First-principles data

When the (010) surface of Ta2As3P (Cm) (10.0 Å film) is calculated with PBE, the work function is 4.55 eV.
We ran MACE-MPA-0 (machine-learned potential) on a neutral Ta vacancy in ordered Ta0.5Nb0.5Ru3 (P4/mmm, No. 123) (32-atom cell, from the pure elements) and found that its ΔEf is 4.26 eV.
We ran r2SCAN on Ge substituting for Si (site 4 of 8) in WMoSi4 (P2) (1 in 24) and found that its substitution energy E_sub is 0.77 eV.
We ran r2SCAN on C substituting for P (next to 3 Ta and 3 W) in TaWMoP3 (P3m1) (1 in 12) and found that its substitution energy E_sub is 1.76 eV.
When the (001) surface of Co2GeSi (P21) (4.5 Å film) is calculated with PBE, the work function is 4.58 eV.
When BiSb3STeSe4 (Cm, No. 8) is calculated with PBE+D3(BJ) (remark: doubtful: the cell and its end members may not have kept one structure), the mixing enthalpy with respect to Cm BiSb3STe5 and Cm BiSb3SSe5 is -2.307 meV/atom.
We ran vdW-DF-C09 on Zr3Hf2SiCN3 (Imm2, No. 44) and found that its theoretical bandgap energy is 0.00 eV.
Experiment gives ZnCu (Pm-3m) a formation enthalpy of -24.1 kJ/mol (ordered). When ZnCu (R-3m, No. 166) is calculated with PBEsol, the heat of formation is -0.07 eV per atom.
When Ta substituting for Sn in SnSSe (P-3m1) (25% Ta) is calculated with WC (remark: doubtful), the total spin moment ms of the cell is 0.488 μ_B and the max. atomic spin moment ms is 0.285 μ_B.
When Li2GeSe3 (Cc, No. 9) is calculated with PET-MAD-S 1.6 (machine-learned potential), the bulk elastic modulus is 30 GPa.
We ran PBEsol on the (001) facet of Cr2VO6 (P4_2/mnm, No. 136) (4.3 Å film) and found that its net magnetic moment μ is 0.56 Bohr magnetons per atom.
When a Nb dopant on a Zr site (8-fold site) in ordered Zr0.75Ti0.25O2 (I-42m, No. 121) (1 in 12) is calculated with r2SCAN, the theoretical largest gap near EF is 2.747 eV and the theoretical electronic gap between occupied and empty levels is 0.936 eV.